DFT (PBE) run on ordered Mg₀.₇₅Hg₀.₂₅O (Cmmm), -0.75% isotropic strain within the (100) plane (remark: without LO-TO splitting) finished: maximum zone-center phonon frequency (no LO-TO splitting) = 555 cm⁻¹
SevenNet-0 (machine-learned potential) run on TiAl₁₂ (Im3̄) (remark: without LO-TO splitting) finished: maximum zone-center phonon frequency (no LO-TO splitting) = 273 cm⁻¹
DFT (PBEsol) run on Ti2NBr (P-6m2), -2% biaxial strain in the (0001) plane (remark: without LO-TO splitting) finished: maximum zone-center phonon frequency (no LO-TO splitting) = 469 cm⁻¹
bond-order (force field) run on ordered Cd₀.₅Zn₀.₅Te (R3m), -1.2% isotropic strain within the (0001) plane (remark: without LO-TO splitting) finished: maximum zone-center phonon frequency (no LO-TO splitting) = 229 cm⁻¹
PET-OMat-S (machine-learned potential) run on thallium monoselenide (I4/mcm) (remark: without LO-TO splitting) finished: maximum zone-center phonon frequency (no LO-TO splitting) = 180 cm⁻¹
MACE-MPA-0 (machine-learned potential) run on PbGeZrTiO₆ (Pmm2) (remark: doubtful: it relaxed to a cell whose proportions differ from the given one's by over 8%; without LO-TO splitting) finished: maximum zone-center phonon frequency (no LO-TO splitting) = 806 cm⁻¹
DFT (PBE) run on NiCuAl₂ (P4/mmm), +3% isotropic strain within the (001) plane (remark: without LO-TO splitting) finished: maximum zone-center phonon frequency (no LO-TO splitting) = 367 cm⁻¹
vdW-DF-cx run on ordered Mg₀.₅Zn₀.₅O (P4/mmm), +1.5% isotropic strain within the (001) plane (remark: without LO-TO splitting) finished: maximum zone-center phonon frequency (no LO-TO splitting) = 522 cm⁻¹